Calculated properties

crystal, space group, case, functional, "directionally averaged κ_L at 300 K (r2SCAN, with vdW corrections for layers and chains) [W/mK]", lowest principal lattice thermal conductivity at 300 K from the phonon Boltzmann equation with r2SCAN force constants [W/mK], max/min LTC anisotropy at 300 K (DFT-r2SCAN + BTE), "⟨Γ/ω⟩ (phonon BTE, r2SCAN, 300 K) [%]", "Wigner coherence term as a fraction of the total lattice thermal conductivity at 300 K (r2SCAN, Boltzmann transport) [%]"
GeF4, "I4/mmm, no. 139", temperature: 300, Boltzmann equation in r2SCAN+rVV10, 5.00, 1.50, 4.47, 6.00, 10.28